Calculated properties

At the r²SCAN level, Ta4Mo4Si4BC11 (P3m1) shows an electronic density of states near the Fermi level (within about 0.4 eV) of 0.416 states/eV per atom.